| Compound | Case | Theory | Remark | Result |
|---|---|---|---|---|
| vacuum-separated HfO2 (101) slab containing 5 cation planes and constructed from the tetragonal structure (space group P42/nmc) | indexing cell 3.6 Å × 3.6 Å × 5.2 Å, HF uptake of 1 per 45 Å² per side | r2SCAN+rVV10 | not checked against measurements; sensitive to the arrangement of H; the k-mesh can miss a band edge | Eea relative to the bulk conduction-band edge (mean of both sides) 2.69 eV |
| vacuum-separated Hf0.5Zr0.5O2 (112) slab containing 8 cation planes and constructed from the tetragonal structure (space group P42/nmc) | cations ordered in alternating Hf and Zr planes, 3 NH3 added to each face of the 37 Å² surface cell, Miller indices for a 3.6 × 3.6 × 5.2 Å cell | r2SCAN+rVV10 | not checked against measurements; it may have no barrier to the lower form; some molecules are loosely bound and turn easily; sensitive to the arrangement of H; only metastable; the k-mesh can miss a band edge | Eea relative to the bulk conduction-band edge (mean of both sides) 0.35 eV |
| a free-standing (001) film of 8 cation layers cut from polar orthorhombic (Pca21) ZrO2 | polar axis c, with 1 × (F⁻ added on the positive face and O replaced by F on the negative face) per 27 Å² cell | r2SCAN+rVV10 | not checked against measurements; the k-mesh can miss a band edge | electron affinity from the bulk CBM at the positive polar surface 2.25 eV; E_vac − E_CBM(bulk) at the negative polar face 3.17 eV |